First-principles data

DFT (PBEsol) predicts that tetragonal CuIn5Se8 (space group P-42m) has a volume per atom of 27.1 A^3/atom.